First-principles data

When an interstitial Ti atom in 3C-silicon carbide is calculated with DD-RSH-CAM, the Ti–C nearest-neighbour bond length for charge +4 is 1.90 Å, the Ti–C nearest-neighbour bond length for charge +3 is 1.92 Å, the Ti–C nearest-neighbour bond length for charge +2 is 1.91 Å, the Ti–C nearest-neighbour bond length for charge +1 is 1.89 Å and the Ti–C nearest-neighbour bond length for charge 0 is 1.89 Å.